the reaction MoCp2* + H* → Mo(Cp)* + CpH* on Mo(321) was studied in harmonic transition-state theory on r2SCAN+rVV10//rev-vdW-DF2 (remark: the same calculation in rev-vdW-DF2 missed its lab check on barriers; the saddle is only one stage's, and another may be higher; the barrier may be far too high, as the path may not begin at the reactant's lowest pose; DFT didn't follow the whole path; the saddle is mainly another motion than the bond's breaking), where its log10 of the forward rate coefficient in s⁻¹ per surface site at 200 °C, for unit coverages of the reactants equals -4.6, its log10 of the forward rate coefficient in s⁻¹ per surface site at 300 °C, for unit coverages of the reactants equals -1.6, its log10 of the forward rate coefficient in s⁻¹ per surface site at 400 °C, for unit coverages of the reactants equals 0.6 and its log₁₀(k_−1/s⁻¹), reverse step, per site with θ = 1 for each reacting adsorbate, T = 300 °C equals 5.4.
Within harmonic transition-state theory on optB88-vdW//rev-vdW-DF2, scission of surface-bound CH3C(C)C into surface-bound CH3CC and a carbon adatom on Ru(0001) (remark: the same calculation in rev-vdW-DF2 missed its lab check on barriers) is found to have a log₁₀ of the forward rate constant kf (s⁻¹) at 200 °C of 5.1, a log₁₀ of the forward rate constant kf (s⁻¹) at 300 °C of 6.5, a log₁₀ of the forward rate constant kf (s⁻¹) at 400 °C of 7.6 and a log₁₀(k_−1/s⁻¹), reverse step, per site with θ = 1 for each reacting adsorbate, T = 300 °C of 3.6.